DFT results

CaMg2Zn2Ga2 (R-3m) was studied in DFT-r2SCAN, where its bulk modulus equals 54 GPa.
LiFeV(P2O7)2 (P1, no. 1) was studied in r²SCAN+U, where its magnetisation equals 0.27 T.